Calculated properties

* CdMoF6 [R-3]: r²SCAN+U shifted to the HSE06 gap refractive index at 589 nm (E ⊥ c) 1.61, index of refraction along c at a wavelength of 589 nm 1.63
* TaMnSi [P-62m]: r2SCAN electronic density of states at the Fermi level N(EF) 0.50 per eV per atom